DFT results

Crystal  System  Theory  Remark  Zero-point energy correction to the transition-state energy relative to the free gas and the empty glass [eV]
phosphosilicate glass (PSG) with P:Si = 1:8 (Si₃₂P₄O₇₄ model)  reaction Si-O + NH3 → Si-NH2 + H-O of one molecule with one Si-O bond, at one 1.65 Å bond selected for a low transition-state energy, attacked Si coordinated by 4 O, leaving O by 1 P and 1 Si, Si–O–P angle 153°  r²SCAN+rVV10  the glass is a bond-switching model; the highest of 2 saddles; rough, as the saddle's unstable mode wasn't resolved  0.07